Computed values

| Compound | Space group | Method | Average distance d_avg from Se to the 6 nearest atoms [Å] |
|---|---|---|---|
| ordered NaBiSe₀.₅S₁.₅ | Imm2 | DFT-LDA | 2.863 |